Simulation summary

Crystal	Case	Method	Remark	ΔETS relative to the clean surface (gas-phase reference for both) [eV]
reaction NiCp(NO)* → Ni(cyclo[CCHCHCHCH])(NO)* + H* on Ni/Si-terminated NiSi(111) precovered with 1.9 (Cp) per nm²	1.54 nm² cell	r²SCAN+rVV10//rev-vdW-DF2	the same calculation in rev-vdW-DF2 missed its lab check on clean surfaces' barriers; the clean surface's cell may differ in width	0.05
reaction Ru(MeCp)2* → Ru(MeCp)* + (MeCp)* on Ru(0001) precovered with 7.5 NH per nm²	1.59 nm² cell	rev-vdW-DF2	this method missed its lab check on clean surfaces' barriers; the layer has a lower arrangement that the search missed; the clean surface was searched harder than the layer; DFT didn't follow the whole path; it binds differently on the clean surface; the clean surface's value is doubtful	1.10
the reaction BH3* → BH2* + H* on Ir(111) precovered with 21.3 B per nm²	1.03 nm² cell	r²SCAN+rVV10//rev-vdW-DF2	the same calculation in rev-vdW-DF2 missed its lab check on clean surfaces' barriers; the surface itself rearranges; the layer rearranges into a higher form than its reference, and a lower one may exist; the search may have missed a lower arrangement of the layer; the clean surface's value is doubtful	0.98
reaction MoHCp(CO)3* → MoH(CO)3* + (Cp)* on Mo(110) precovered with 9.1 NH per nm²	1.75 nm² cell	RPBE//rev-vdW-DF2	the layer has a lower arrangement that the search missed; the barrier may be far too high, as the path may not begin at the reactant's lowest pose; only an estimate, as no saddle converged; the clean surface's value is doubtful	2.02
decomposition of surface-bound CH₃CH₂OH to surface-bound CH₃CH₂O and H on Rh(111) with 3.0 coadsorbed CH₂CHCH₂ per nm²	1.01 nm² cell	rev-vdW-DF2	this method missed its lab check on clean surfaces' barriers; it binds differently on the clean surface	0.01
reaction H₂* → 2 H* on Al/Ni-terminated NiAl(110) precovered with 8.5 CH₃ per nm²	0.94 nm² cell	r²SCAN+rVV10//rev-vdW-DF2	the same calculation in rev-vdW-DF2 missed its lab check on clean surfaces' barriers; DFT didn't follow the whole path; it binds differently on the clean surface	0.87
AlH(CH₃)₂(ads) → Al(CH₃)₂(ads) + H(ads) on acac-precovered (2.5 nm⁻²) Al/Sc-terminated Al₃Sc(111)	2.03 nm² cell, acac: acetylacetonate	optB88-vdW//rev-vdW-DF2	the same calculation in rev-vdW-DF2 missed its lab check on clean surfaces' barriers; the layer rearranges into a higher form than its reference, and a lower one may exist; the clean surface was searched harder than the layer; it binds differently on the clean surface; the clean surface's cell may differ in width	0.49
the reaction Ru(chd)(CO)3* → Ru(CO)3* + chd* on Al-terminated RuAl(100) precovered with 4.3 C2H5 per nm²	1.61 nm² cell, chd: 1,3-cyclohexadiene	r²SCAN+rVV10//rev-vdW-DF2	the same calculation in rev-vdW-DF2 missed its lab check on clean surfaces' barriers; the clean surface's value is doubtful; it binds differently on the clean surface	0.49